Simulation summary

Crystal & Symmetry & System & Method & Result \\
\hline
tetragonal Y4Al2O & I4/mmm, No. 139 & - & r2SCAN & phonon-limited resistivity at 300 K along the most conductive direction (r2SCAN, with any spin-orbit correction) 85.80 micro-ohm cm \\
Pd2Ag3Zn & P4/mmm & spin-orbit: if heavy & r2SCAN & phonon-limited resistivity at 300 K along the most conductive direction (r2SCAN, with any spin-orbit correction) 2.39 micro-ohm cm; ρ_max/ρ_min over directions (r2SCAN, SOC-corrected where applicable) 1.13; phonon contribution to the resistivity at 77 K from Ziman's formula with the r2SCAN functional and any spin-orbit coupling (SOC) correction 0.47 micro-ohm cm; d ln ρe-ph/dT at T = 300 K (r2SCAN, SOC-corrected where applicable) 0.352 % per K; Drude transport lifetime τtr at T = 300 K 37.1 fs; ħω_p (r²SCAN) 7.14 eV \\
orthorhombic TcRuB4 & Pmmn, No. 59 & spin-orbit: if heavy & r2SCAN & phonon-limited resistivity at 300 K along the most conductive direction (r2SCAN, with any spin-orbit correction) 6.14 micro-ohm cm; ρ_max/ρ_min over directions (r2SCAN, SOC-corrected where applicable) 3.03; ρph(77 K) from Ziman's resistivity formula 0.71 micro-ohm cm; d ln ρe-ph/dT at T = 300 K (r2SCAN, SOC-corrected where applicable) 0.457 % per K; Drude relaxation time at 300 K (r2SCAN, with any spin-orbit correction) 21.1 fs; Drude plasma frequency from r2SCAN, SOC-corrected where applicable 4.62 eV \\
cubic KCuZn12 & Fm-3c, No. 226 & spin-orbit: if heavy & r2SCAN & phonon-limited resistivity at 300 K along the most conductive direction (r2SCAN, with any spin-orbit correction) 28.09 micro-ohm cm; ρ_max/ρ_min over directions (r2SCAN, SOC-corrected where applicable) 1.00; ρph(77 K) from Ziman's resistivity formula 4.77 micro-ohm cm; d ln ρe-ph/dT at T = 300 K (r2SCAN, SOC-corrected where applicable) 0.356 % per K; Drude relaxation time at 300 K (r2SCAN, with any spin-orbit correction) 13.4 fs; Drude plasma frequency from r2SCAN, SOC-corrected where applicable 3.61 eV \\
tetragonal Y5As4Se & I4/m, No. 87 & spin-orbit: if heavy & r2SCAN & phonon-limited resistivity at 300 K along the most conductive direction (r2SCAN, with any spin-orbit correction) 17.38 micro-ohm cm; ρ_max/ρ_min over directions (r2SCAN, SOC-corrected where applicable) 1.06; phonon contribution to the resistivity at 77 K from Ziman's formula with the r2SCAN functional and any spin-orbit coupling (SOC) correction 2.39 micro-ohm cm; d ln ρe-ph/dT at T = 300 K (r2SCAN, SOC-corrected where applicable) 0.369 % per K; Drude relaxation time at 300 K (r2SCAN, with any spin-orbit correction) 21.9 fs; Drude plasma frequency from r2SCAN, SOC-corrected where applicable 3.52 eV \\
orthorhombic Zr2BN & Cmcm, No. 63 & - & r2SCAN & phonon-limited resistivity at 300 K along the most conductive direction (r2SCAN, with any spin-orbit correction) 25.67 micro-ohm cm \\
trigonal Y3NiRh2 & P-3m1, No. 164 & spin-orbit: if heavy & r2SCAN & phonon-limited resistivity at 300 K along the most conductive direction (r2SCAN, with any spin-orbit correction) 8.07 micro-ohm cm; ρ_max/ρ_min over directions (r2SCAN, SOC-corrected where applicable) 1.03; phonon contribution to the resistivity at 77 K from Ziman's formula with the r2SCAN functional and any spin-orbit coupling (SOC) correction 1.59 micro-ohm cm; d ln ρe-ph/dT at T = 300 K (r2SCAN, SOC-corrected where applicable) 0.348 % per K; Drude relaxation time at 300 K (r2SCAN, with any spin-orbit correction) 21.7 fs; Drude plasma frequency from r2SCAN, SOC-corrected where applicable 5.27 eV \\
rhombohedral Pd3S2 & R32, No. 155 & spin-orbit: if heavy & r2SCAN & phonon-limited resistivity at 300 K along the most conductive direction (r2SCAN, with any spin-orbit correction) 31.87 micro-ohm cm; ρ_max/ρ_min over directions (r2SCAN, SOC-corrected where applicable) 1.07; ρph(77 K) from Ziman's resistivity formula 4.87 micro-ohm cm; d ln ρe-ph/dT at T = 300 K (r2SCAN, SOC-corrected where applicable) 0.372 % per K; Drude relaxation time at 300 K (r2SCAN, with any spin-orbit correction) 14.1 fs; Drude plasma frequency from r2SCAN, SOC-corrected where applicable 3.22 eV \\
hexagonal LiCa2Mg3 & P63/mmc, No. 194 & spin-orbit: if heavy & r2SCAN & phonon-limited resistivity at 300 K along the most conductive direction (r2SCAN, with any spin-orbit correction) 11.21 micro-ohm cm; ρ_max/ρ_min over directions (r2SCAN, SOC-corrected where applicable) 1.14; phonon contribution to the resistivity at 77 K from Ziman's formula with the r2SCAN functional and any spin-orbit coupling (SOC) correction 1.67 micro-ohm cm; d ln ρe-ph/dT at T = 300 K (r2SCAN, SOC-corrected where applicable) 0.368 % per K; Drude relaxation time at 300 K (r2SCAN, with any spin-orbit correction) 17.3 fs; Drude plasma frequency from r2SCAN, SOC-corrected where applicable 4.92 eV \\
ZrNb2Be2Ge2 & Immm & spin-orbit: if heavy & r2SCAN & phonon-limited resistivity at 300 K along the most conductive direction (r2SCAN, with any spin-orbit correction) 27.11 micro-ohm cm; ρ_max/ρ_min over directions (r2SCAN, SOC-corrected where applicable) 1.00; phonon contribution to the resistivity at 77 K from Ziman's formula with the r2SCAN functional and any spin-orbit coupling (SOC) correction 3.43 micro-ohm cm; d ln ρe-ph/dT at T = 300 K (r2SCAN, SOC-corrected where applicable) 0.388 % per K; Drude relaxation time at 300 K (r2SCAN, with any spin-orbit correction) 20.6 fs; Drude plasma frequency from r2SCAN, SOC-corrected where applicable 2.96 eV \\
monoclinic Zr6C2ON2 & C2/m, No. 12 & spin-orbit: if heavy & r2SCAN & phonon-limited resistivity at 300 K along the most conductive direction (r2SCAN, with any spin-orbit correction) 25.87 micro-ohm cm; ρ_max/ρ_min over directions (r2SCAN, SOC-corrected where applicable) 1.99; phonon contribution to the resistivity at 77 K from Ziman's formula with the r2SCAN functional and any spin-orbit coupling (SOC) correction 3.09 micro-ohm cm; d ln ρe-ph/dT at T = 300 K (r2SCAN, SOC-corrected where applicable) 0.441 % per K; Drude relaxation time at 300 K (r2SCAN, with any spin-orbit correction) 12.8 fs; ħω_p (r²SCAN) 3.22 eV \\
tetragonal Mg3Pd5Cu & I4mm, No. 107 & spin-orbit: if heavy & r2SCAN & phonon-limited resistivity at 300 K along the most conductive direction (r2SCAN, with any spin-orbit correction) 4.52 micro-ohm cm; ρ_max/ρ_min over directions (r2SCAN, SOC-corrected where applicable) 1.15; phonon contribution to the resistivity at 77 K from Ziman's formula with the r2SCAN functional and any spin-orbit coupling (SOC) correction 0.88 micro-ohm cm; d ln ρe-ph/dT at T = 300 K (r2SCAN, SOC-corrected where applicable) 0.354 % per K; Drude transport lifetime τtr at T = 300 K 29.3 fs; ħω_p (r²SCAN) 5.94 eV \\
Sc2AlN & P63/mmc & spin-orbit: if heavy & r2SCAN & phonon-limited resistivity at 300 K along the most conductive direction (r2SCAN, with any spin-orbit correction) 26.65 micro-ohm cm; ρ_max/ρ_min over directions (r2SCAN, SOC-corrected where applicable) 3.80; phonon contribution to the resistivity at 77 K from Ziman's formula with the r2SCAN functional and any spin-orbit coupling (SOC) correction 5.51 micro-ohm cm; d ln ρe-ph/dT at T = 300 K (r2SCAN, SOC-corrected where applicable) 0.375 % per K; Drude relaxation time at 300 K (r2SCAN, with any spin-orbit correction) 7.8 fs; Drude plasma frequency from r2SCAN, SOC-corrected where applicable 4.22 eV \\
trigonal Zr5Al3C7 & P3m1, No. 156 & spin-orbit: if heavy & r2SCAN & phonon-limited resistivity at 300 K along the most conductive direction (r2SCAN, with any spin-orbit correction) 20.65 micro-ohm cm; ρ_max/ρ_min over directions (r2SCAN, SOC-corrected where applicable) 21.26; phonon contribution to the resistivity at 77 K from Ziman's formula with the r2SCAN functional and any spin-orbit coupling (SOC) correction 1.95 micro-ohm cm; temperature coefficient of the phonon-limited resistivity at 300 K 0.485 % per K; Drude relaxation time at 300 K (r2SCAN, with any spin-orbit correction) 20.7 fs; Drude plasma frequency from r2SCAN, SOC-corrected where applicable 2.79 eV \\
hexagonal ZrBeB & P63/mmc, No. 194 & spin-orbit: if heavy & r2SCAN & phonon-limited resistivity at 300 K along the most conductive direction (r2SCAN, with any spin-orbit correction) 13.72 micro-ohm cm; ρ_max/ρ_min over directions (r2SCAN, SOC-corrected where applicable) 1.10; phonon contribution to the resistivity at 77 K from Ziman's formula with the r2SCAN functional and any spin-orbit coupling (SOC) correction 1.01 micro-ohm cm; temperature coefficient of the phonon-limited resistivity at 300 K 0.464 % per K; Drude relaxation time at 300 K (r2SCAN, with any spin-orbit correction) 11.0 fs; Drude plasma frequency from r2SCAN, SOC-corrected where applicable 5.60 eV \\
cubic CaNiH3 & Pm-3m, No. 221 & spin-orbit: if heavy & r2SCAN & phonon-limited resistivity at 300 K along the most conductive direction (r2SCAN, with any spin-orbit correction) 2.56 micro-ohm cm; ρ_max/ρ_min over directions (r2SCAN, SOC-corrected where applicable) 1.00; phonon contribution to the resistivity at 77 K from Ziman's formula with the r2SCAN functional and any spin-orbit coupling (SOC) correction 0.12 micro-ohm cm; temperature coefficient of the phonon-limited resistivity at 300 K 0.806 % per K; Drude relaxation time at 300 K (r2SCAN, with any spin-orbit correction) 69.8 fs; Drude plasma frequency from r2SCAN, SOC-corrected where applicable 5.23 eV \\
Ti3AlC2 & P63/mmc & spin-orbit: if heavy & r2SCAN & phonon-limited resistivity at 300 K along the most conductive direction (r2SCAN, with any spin-orbit correction) 12.36 micro-ohm cm; ρ_max/ρ_min over directions (r2SCAN, SOC-corrected where applicable) 5.21; ρph(77 K) from Ziman's resistivity formula 1.03 micro-ohm cm; d ln ρe-ph/dT at T = 300 K (r2SCAN, SOC-corrected where applicable) 0.457 % per K; Drude relaxation time at 300 K (r2SCAN, with any spin-orbit correction) 26.6 fs; Drude plasma frequency from r2SCAN, SOC-corrected where applicable 3.29 eV \\
cubic ScTi3N4 & Pm-3m, No. 221 & spin-orbit: if heavy & r2SCAN & phonon-limited resistivity at 300 K along the most conductive direction (r2SCAN, with any spin-orbit correction) 18.78 micro-ohm cm; ρ_max/ρ_min over directions (r2SCAN, SOC-corrected where applicable) 1.00; phonon contribution to the resistivity at 77 K from Ziman's formula with the r2SCAN functional and any spin-orbit coupling (SOC) correction 1.53 micro-ohm cm; d ln ρe-ph/dT at T = 300 K (r2SCAN, SOC-corrected where applicable) 0.433 % per K; Drude relaxation time at 300 K (r2SCAN, with any spin-orbit correction) 5.6 fs; Drude plasma frequency from r2SCAN, SOC-corrected where applicable 6.80 eV \\
trigonal Mg2InN & P-3m1, No. 164 & spin-orbit: if heavy & r2SCAN & phonon-limited resistivity at 300 K along the most conductive direction (r2SCAN, with any spin-orbit correction) 17.01 micro-ohm cm; ρ_max/ρ_min over directions (r2SCAN, SOC-corrected where applicable) 4.41; phonon contribution to the resistivity at 77 K from Ziman's formula with the r2SCAN functional and any spin-orbit coupling (SOC) correction 4.82 micro-ohm cm; d ln ρe-ph/dT at T = 300 K (r2SCAN, SOC-corrected where applicable) 0.351 % per K; Drude relaxation time at 300 K (r2SCAN, with any spin-orbit correction) 6.6 fs; Drude plasma frequency from r2SCAN, SOC-corrected where applicable 5.68 eV \\
hexagonal Ti2AlC & P63/mmc, No. 194 & - & r2SCAN & phonon-limited resistivity at 300 K along the most conductive direction (r2SCAN, with any spin-orbit correction) 11.70 micro-ohm cm \\
Sc2MgB6 & Pmma & - & r2SCAN & phonon-limited resistivity at 300 K along the most conductive direction (r2SCAN, with any spin-orbit correction) 10.31 micro-ohm cm \\
NiP2 & Pnnm & spin-orbit: if heavy & r2SCAN & phonon-limited resistivity at 300 K along the most conductive direction (r2SCAN, with any spin-orbit correction) 15.42 micro-ohm cm; ρ_max/ρ_min over directions (r2SCAN, SOC-corrected where applicable) 1.36; phonon contribution to the resistivity at 77 K from Ziman's formula with the r2SCAN functional and any spin-orbit coupling (SOC) correction 1.42 micro-ohm cm; d ln ρe-ph/dT at T = 300 K (r2SCAN, SOC-corrected where applicable) 0.429 % per K; Drude relaxation time at 300 K (r2SCAN, with any spin-orbit correction) 41.3 fs; Drude plasma frequency from r2SCAN, SOC-corrected where applicable 2.58 eV \\
cubic LiNiGaAl & F-43m, No. 216 & spin-orbit: if heavy & r2SCAN & phonon-limited resistivity at 300 K along the most conductive direction (r2SCAN, with any spin-orbit correction) 5.84 micro-ohm cm; ρ_max/ρ_min over directions (r2SCAN, SOC-corrected where applicable) 1.00; phonon contribution to the resistivity at 77 K from Ziman's formula with the r2SCAN functional and any spin-orbit coupling (SOC) correction 0.72 micro-ohm cm; d ln ρe-ph/dT at T = 300 K (r2SCAN, SOC-corrected where applicable) 0.386 % per K; Drude relaxation time at 300 K (r2SCAN, with any spin-orbit correction) 16.5 fs; Drude plasma frequency from r2SCAN, SOC-corrected where applicable 7.13 eV \\
rhombohedral Rh3B2 & R-3c, No. 167 & spin-orbit: if heavy & r2SCAN & phonon-limited resistivity at 300 K along the most conductive direction (r2SCAN, with any spin-orbit correction) 20.49 micro-ohm cm; ρ_max/ρ_min over directions (r2SCAN, SOC-corrected where applicable) 1.86; phonon contribution to the resistivity at 77 K from Ziman's formula with the r2SCAN functional and any spin-orbit coupling (SOC) correction 3.49 micro-ohm cm; d ln ρe-ph/dT at T = 300 K (r2SCAN, SOC-corrected where applicable) 0.385 % per K; Drude transport lifetime τtr at T = 300 K 11.9 fs; ħω_p (r²SCAN) 4.11 eV \\
tetragonal Cu3BeS4 & I-42m, No. 121 & spin-orbit: if heavy & r2SCAN & phonon-limited resistivity at 300 K along the most conductive direction (r2SCAN, with any spin-orbit correction) 22.76 micro-ohm cm; ρ_max/ρ_min over directions (r2SCAN, SOC-corrected where applicable) 1.14; ρph(77 K) from Ziman's resistivity formula 3.58 micro-ohm cm; d ln ρe-ph/dT at T = 300 K (r2SCAN, SOC-corrected where applicable) 0.384 % per K; Drude relaxation time at 300 K (r2SCAN, with any spin-orbit correction) 15.8 fs; Drude plasma frequency from r2SCAN, SOC-corrected where applicable 3.53 eV \\
trigonal VMo2 & P-3m1, No. 164 & spin-orbit: if heavy & r2SCAN & phonon-limited resistivity at 300 K along the most conductive direction (r2SCAN, with any spin-orbit correction) 4.46 micro-ohm cm; ρ_max/ρ_min over directions (r2SCAN, SOC-corrected where applicable) 1.31; phonon contribution to the resistivity at 77 K from Ziman's formula with the r2SCAN functional and any spin-orbit coupling (SOC) correction 0.48 micro-ohm cm; d ln ρe-ph/dT at T = 300 K (r2SCAN, SOC-corrected where applicable) 0.395 % per K; Drude relaxation time at 300 K (r2SCAN, with any spin-orbit correction) 18.6 fs; Drude plasma frequency from r2SCAN, SOC-corrected where applicable 7.05 eV \\
rhombohedral Ti3B4C & R-3m, No. 166 & spin-orbit: if heavy & r2SCAN & phonon-limited resistivity at 300 K along the most conductive direction (r2SCAN, with any spin-orbit correction) 6.53 micro-ohm cm; ρ_max/ρ_min over directions (r2SCAN, SOC-corrected where applicable) 1.09; phonon contribution to the resistivity at 77 K from Ziman's formula with the r2SCAN functional and any spin-orbit coupling (SOC) correction 0.17 micro-ohm cm; d ln ρe-ph/dT at T = 300 K (r2SCAN, SOC-corrected where applicable) 0.556 % per K; Drude relaxation time at 300 K (r2SCAN, with any spin-orbit correction) 52.8 fs; Drude plasma frequency from r2SCAN, SOC-corrected where applicable 3.71 eV \\
hexagonal CaCu2Al & P63/mmc, No. 194 & spin-orbit: if heavy & r2SCAN & phonon-limited resistivity at 300 K along the most conductive direction (r2SCAN, with any spin-orbit correction) 4.88 micro-ohm cm; ρ_max/ρ_min over directions (r2SCAN, SOC-corrected where applicable) 4.93; phonon contribution to the resistivity at 77 K from Ziman's formula with the r2SCAN functional and any spin-orbit coupling (SOC) correction 1.03 micro-ohm cm; d ln ρe-ph/dT at T = 300 K (r2SCAN, SOC-corrected where applicable) 0.366 % per K; Drude relaxation time at 300 K (r2SCAN, with any spin-orbit correction) 17.5 fs; Drude plasma frequency from r2SCAN, SOC-corrected where applicable 6.48 eV \\
orthorhombic CoRhGa6 & Cmmm, No. 65 & spin-orbit: if heavy & r2SCAN & phonon-limited resistivity at 300 K along the most conductive direction (r2SCAN, with any spin-orbit correction) 118.57 micro-ohm cm; ρ_max/ρ_min over directions (r2SCAN, SOC-corrected where applicable) 1.54; phonon contribution to the resistivity at 77 K from Ziman's formula with the r2SCAN functional and any spin-orbit coupling (SOC) correction 31.49 micro-ohm cm; d ln ρe-ph/dT at T = 300 K (r2SCAN, SOC-corrected where applicable) 0.347 % per K; Drude relaxation time at 300 K (r2SCAN, with any spin-orbit correction) 5.6 fs; ħω_p (r²SCAN) 2.40 eV \\
rhombohedral Sr2BeAl & R3m, No. 160 & spin-orbit: if heavy & r2SCAN & phonon-limited resistivity at 300 K along the most conductive direction (r2SCAN, with any spin-orbit correction) 31.59 micro-ohm cm; ρ_max/ρ_min over directions (r2SCAN, SOC-corrected where applicable) 3.78; phonon contribution to the resistivity at 77 K from Ziman's formula with the r2SCAN functional and any spin-orbit coupling (SOC) correction 6.24 micro-ohm cm; d ln ρe-ph/dT at T = 300 K (r2SCAN, SOC-corrected where applicable) 0.381 % per K; Drude relaxation time at 300 K (r2SCAN, with any spin-orbit correction) 10.0 fs; Drude plasma frequency from r2SCAN, SOC-corrected where applicable 3.42 eV \\
hexagonal BaAg2 & P6/mmm, No. 191 & spin-orbit: if heavy & r2SCAN & phonon-limited resistivity at 300 K along the most conductive direction (r2SCAN, with any spin-orbit correction) 12.02 micro-ohm cm; ρ_max/ρ_min over directions (r2SCAN, SOC-corrected where applicable) 1.83; phonon contribution to the resistivity at 77 K from Ziman's formula with the r2SCAN functional and any spin-orbit coupling (SOC) correction 3.19 micro-ohm cm; d ln ρe-ph/dT at T = 300 K (r2SCAN, SOC-corrected where applicable) 0.340 % per K; Drude relaxation time at 300 K (r2SCAN, with any spin-orbit correction) 20.9 fs; Drude plasma frequency from r2SCAN, SOC-corrected where applicable 4.07 eV \\
Sc5Ge3 & P63/mcm & - & r2SCAN & phonon-limited resistivity at 300 K along the most conductive direction (r2SCAN, with any spin-orbit correction) 85.27 micro-ohm cm \\